{"formula": "amorphous InGaZnO4 quenched at 270 K/ps", "case": "O atom (bonded to 2 In and 1 Ga; to 3 In and 1 Ga without the defect; 2.55 Å from the defect) at an O vacancy holding two H (charge +2; as one H on metal and a hydroxyl; the missing O was bonded to 2 In and 1 Ga; nearest metals Ga at 1.8 Å, In at 2.4 Å, Zn at 2.9 Å, In at 3.0 Å and In at 3.7 Å)", "xc": "DFT-r2SCAN", "remark": "not checked against measurements; a learned potential made the glass; without the cell's charged background, about 0.2 eV higher per unit of positive charge; with the core hole its sign may differ", "O 1s BE shift (initial state only) vs. mean O BE of the defect-free film [eV]": 0.33, "O 1s binding energy shift in the initial-state approximation, relative to the same atom without the defect [eV]": -0.05}